Simulation summary

According to DFT-r2SCAN, ScInGaAl2N5 (Cm) (remark: doubtful: it includes the strain energy of another functional's geometry) has a mixing energy relative to In2GaAl2N5 and Sc2GaAl2N5 in the Imm2 structure of -4.322 meV/atom.